First-principles data

DFT (r2SCAN) run on MgAl4HfN6 (Cm) finished: G = 94 GPa, Young's modulus (Y) = 241 GPa
DFT (r2SCAN) run on RaThAuHgPb2 (P3m1) finished: logarithmic moment ω_log of the Eliashberg spectral function at the r2SCAN level = 6.9 meV, twice the first moment of the Eliashberg function α²F(ω) = 23 meV²
DFT (r2SCAN) run on K4PbGe3 (I-4) finished: magnetic moment per atom = 0.00 μ_B/atom
DFT (r2SCAN) run on GaAl5 (P63/mmc) finished: calculated band gap = 0.00 eV